Formula	Space group	Theory	Result
C7H6Cl3NO	P2_12_12_1, orthorhombic	r2SCAN+rVV10	atomic volume 12.2 A^3/atom
Ca2Cu7Al	P-4m2	r2SCAN	orbital-resolved DOS at E_F for Ca 3d (eV⁻¹ per Ca atom) 0.36; orbital-resolved DOS at E_F for Cu 3d (eV⁻¹ per Cu atom) 0.10; orbital-resolved DOS at E_F for Al 3p (eV⁻¹ per Al atom) 0.72
C12H12BBrCdN8	P4/n	r2SCAN+rVV10	electron effective mass for density of states calculations 2.5 m_e; conduction band effective density of states N_c at 300 K 9.7e+19 per cm³; energy separation to the next conduction band 0.03 eV; effective mass (holes) 7.1 m_e; density of states effective mass of holes 11 m_e; 300 K effective density of valence-band states N_V 9.5e+20 per cm³
Rh4Sn3Sb	Pm, monoclinic	r2SCAN	absorptive part of the interband relative permittivity at 3 eV 12; absorptive part of the interband relative permittivity at 5 eV 11
MgZr2As2	P4/mbm, tetragonal	r2SCAN	Zr quadrupolar coupling magnitude 40.7 MHz; highest-frequency Zr NQR line 10.9 MHz; electric field gradient V_zz at As 5.81 ×10²¹ V/m²; (V_xx − V_yy)/V_zz at the As site 0.40; As quadrupolar coupling magnitude 43.7 MHz; highest-frequency As NQR line 22.4 MHz
Mn4(PO4)3	P-1, triclinic	HSE06	calculated band gap E_g 1.99 eV
YAg2F6	Immm, orthorhombic	r2SCAN	lightness in the CIE L*a*b* color space 30; redness (a*) -1; b* coordinate in CIELAB colour space -11; chroma in the CIE L*a*b* colour space 11
V4GeSiN2	P-6m2	r2SCAN	magnetization M 0.03 μB per atom